Simulation summary

DFT (LDA) predicts that tetragonal UPt2P2 (P4/nmm) has a DOS within ~0.2 eV of EF of 2.077 states/eV per atom, a spin polarization near the Fermi level of 79.96 % and a largest atomic spin magnetic moment of 2.083 μ_B.

MS-PBEl predicts that rhombohedral V3Mn4Ge (R-3m) (remark: doubtful) has a DOS within ~0.2 eV of EF of 0.336 states/eV per atom, a spin polarization near the Fermi level of 43.12 % and a largest atomic spin magnetic moment of 2.953 μ_B.

LAK gives tetragonal Pt2NiAl3 (P-4m2) (at 8 GPa) a DOS within ~0.2 eV of EF of 0.457 states/eV per atom.

DFT (r2SCAN) gives tetragonal CoPtPdNi5 (P4/mmm) (-0.5% uniaxial strain along [110]) a DOS within ~0.2 eV of EF of 0.976 states/eV per atom, a spin polarization near the Fermi level of -68.45 % and a largest atomic spin magnetic moment of 2.081 μ_B.

DFT (r2SCAN) predicts that TiHf2TaSi4 (Pmmm) has a DOS within ~0.2 eV of EF of 0.487 states/eV per atom.

DFT (LDA) predicts that tetragonal Au5Zn4Ge (P4/mmm) (at 8 GPa) has a DOS within ~0.2 eV of EF of 0.214 states/eV per atom.

DFT (r2SCAN) gives monoclinic Co3PtAl2 (Cm) a DOS within ~0.2 eV of EF of 0.587 states/eV per atom, a spin polarization near the Fermi level of -41.94 % and a largest atomic spin magnetic moment of 1.697 μ_B.

AM05 predicts that tetragonal Ta2In (I4/mmm) has a DOS within ~0.2 eV of EF of 0.708 states/eV per atom and a mean magnitude of the group velocity on the Fermi surface of 3.973 10⁵ m/s.

vdW-DF gives orthorhombic La4PtSe3 (Cmmm) (-1% uniaxial strain along [010]) a DOS within ~0.2 eV of EF of 0.768 states/eV per atom.

rMS-RPBEl gives Ca2Ir3Pb (R-3m) a DOS within ~0.2 eV of EF of 0.945 states/eV per atom.

TPSS gives B2 YbIn (remark: doubtful) a DOS within ~0.2 eV of EF of 0.445 states/eV per atom.

revTPSS predicts that tetragonal SnCd2S2Se (I4mm) (+1.5% biaxial strain in the (110) plane) has a DOS within ~0.2 eV of EF of 0.144 states/eV per atom.

HSE06+D3(BJ) gives gray As (R-3m) (at 0.5 GPa) a DOS within ~0.2 eV of EF of 0.037 states/eV per atom.

DFT-PBEsol gives TiV2CrN4 (R3m) (on the lattice of TiNb2CrN4) (remark: doubtful) a DOS within ~0.2 eV of EF of 0.633 states/eV per atom, a spin polarization near the Fermi level of -16.80 % and a largest atomic spin magnetic moment of 2.178 μ_B.

N12 predicts that tetragonal CaHf2Pt3 (P4/mmm) has a DOS within ~0.2 eV of EF of 0.605 states/eV per atom.

HSE03 gives trigonal Cu6CAs2 (P-31m) (at 10 GPa) a DOS within ~0.2 eV of EF of 0.099 states/eV per atom.

hybrid DFT (HSE06) predicts that cubic Ru5Co3 (Im-3m) has a DOS within ~0.2 eV of EF of 0.617 states/eV per atom, a spin polarization near the Fermi level of -32.01 % and a largest atomic spin magnetic moment of 2.388 μ_B.

DFT (r2SCAN) gives Pd3InSn2 (P-6m2) (at 1 GPa) a DOS within ~0.2 eV of EF of 0.448 states/eV per atom.

DFT (r2SCAN) gives monoclinic NiCu4Ag2In2 (C2/m) (on the lattice of AuCu4Ag2In2) a DOS within ~0.2 eV of EF of 0.380 states/eV per atom.

AM05 gives hexagonal Ti2GaN (P63/mmc) (-0.8% uniaxial strain along [1-100]) a DOS within ~0.2 eV of EF of 0.403 states/eV per atom.

DFT-PBEsol gives HfNb2P (Cmcm) (at 5 GPa) a DOS within ~0.2 eV of EF of 0.460 states/eV per atom.

vdW-DF-cx predicts that LaW2Si2C (P4/mmm) has a DOS within ~0.2 eV of EF of 0.428 states/eV per atom.

PBEsol+D3(BJ) gives hexagonal AgSn (P63/mmc) a DOS within ~0.2 eV of EF of 0.368 states/eV per atom and a mean magnitude of the group velocity on the Fermi surface of 11.41 10⁵ m/s.

DFT (r2SCAN) predicts that tetragonal FeCo3Zn4 (P4/mmm) (+3% biaxial strain in the (001) plane, other dimensions held) has a DOS within ~0.2 eV of EF of 0.436 states/eV per atom, a spin polarization near the Fermi level of -19.14 %, a largest atomic spin magnetic moment of 2.845 μ_B and an average of the two in-plane principal stresses (tension taken as positive) of 8.103 GPa.